Q: What does r2SCAN meta-GGA give for ZrPt5Zn4 (space group No. 123)?
A: The lattice constant a is 2.907 Å and the lattice constant c is 17.58 Å.

Q: What does r2SCAN meta-GGA give for Sc3GaAl2N6 (space group P3m1)?
A: The theoretical widest gap near the Fermi level is 3.258 eV and the theoretical gap between filled and empty levels is 3.258 eV.

Q: What does AM05 give for copper-site aluminum in 3R β-CuCNS (site fraction 1/8) (remark: doubtful: it includes the strain energy of another functional's geometry)?
A: The substitution energy is 1.37 eV.

Q: What does DFT (PBEsol) give for Y5Cu4Ga (space group P4/mmm)?
A: The elastic constant C33 is 117.5 GPa, the elastic constant C44 is 41.62 GPa, the Poisson's ratio (Hill average) is 0.288, the longitudinal speed of sound in a polycrystal is 4.516 km/s, the transverse speed of sound in a polycrystal is 2.463 km/s and the elastic Debye temperature is 299.1 K.

Task: estimate the DFT-LDA result for a CaY2O2(100) slab (space group No. 139) (thickness t = 7.8 Å) (remark: doubtful).
Answer: density of states within about 0.2 eV of the Fermi level 0.725 states/eV per atom

Task: estimate the HSE12s result for a Li4SeO5(001) slab (space group No. 15) (thickness t = 7.8 Å).
Answer: theoretical smallest direct gap 5.423 eV

Task: estimate the HSE06 hybrid DFT result for gallium-site lithium (4-fold site) in Ba2Au4AgGa3 (space group No. 115) (site fraction 1/12).
Answer: density of states within about 0.4 eV of the Fermi level 0.425 states/eV per atom

Task: estimate the DFT (PBEsol) result for a MgZnSe2(010) slab (space group No. 26) (thickness t = 21.3 Å).
Answer: surface energy 0.45 J/m2